First-principles data

DFT-PBEsol run on Zn4Cu4Ca, thin film exposing the (101) face, ca. 11 Å thick, in the ordered crystal's own setting, outermost Cu sites occupied by Mn finished: mean distance to the nearest neighbour = 2.470 Å, height between the outermost atoms = 10.56 Å, distance from a replaced site to the nearest atom of the rest of the film = 2.468 Å
DFT-PBEsol run on Sr2Ag (space group C2/m), (110) surface, 12.0 Å film finished: mean distance to the nearest neighbour = 3.097 Å, distance between the film's outermost nuclei = 10.94 Å, shortest distance between two atoms = 2.853 Å
DFT-r2SCAN run on RuNb2Ta2 (space group No. 139), (110) face, d_slab = 9.0 Å finished: mean distance to the nearest neighbour = 2.689 Å, distance between the film's outermost nuclei = 6.933 Å, shortest distance between two atoms = 2.580 Å
DFT-HSE06 run on SrBe2P2 (space group I4/mmm), (101) surface, 10.5 Å film finished: mean distance to the nearest neighbour = 2.345 Å, distance between the film's outermost nuclei = 9.426 Å, shortest distance between two atoms = 2.103 Å
DFT-r2SCAN run on Al5V4 (space group No. 139), (001) face, d_slab = 3.5 Å finished: mean distance to the nearest neighbour = 2.536 Å, distance between the film's outermost nuclei = 2.026 Å, shortest distance between two atoms = 2.347 Å
DFT-r2SCAN run on RhWNb6 (space group No. 139), (100) face, d_slab = 4.6 Å finished: mean distance to the nearest neighbour = 2.618 Å, distance between the film's outermost nuclei = 2.278 Å, shortest distance between two atoms = 2.596 Å
DFT-PBEsol run on GaZn2Y3, thin film exposing the (110) face, roughly 8 Å in thickness, outermost Ga sites occupied by Al finished: mean distance to the nearest neighbour = 2.989 Å, height between the outermost atoms = 5.133 Å, distance from a replaced site to the nearest atom of the rest of the film = 3.066 Å
DFT-r2SCAN run on Zn3La2Ba (space group No. 123), (110) face, d_slab = 5.3 Å finished: mean distance to the nearest neighbour = 3.075 Å, distance between the film's outermost nuclei = 3.232 Å, shortest distance between two atoms = 2.970 Å